When Be2AuAlO4 in P-3m1 (temperature: 300) is calculated with HSE06, the phonon thermal conductivity along c at 300 K from Boltzmann transport calculations with the HSE06 hybrid functional is 19.74 W/m·K. When Ti4TaN3 in Cmcm, orthorhombic is calculated with r2SCAN, the mass density is 7.40 g cm⁻³, the E_coh per atom is 6.63 eV/atom and the density of states at the Fermi level is 0.569 per eV per atom.